Computed values

Formula & Symmetry & Method & Enthalpy of formation [eV atom⁻¹] \\
\hline
La5AuTe4 & I4/m & r2SCAN+rVV10 & -1.64 \\
W$_8$Cr & I4/mmm & DFT (PBEsol) & 0.04 \\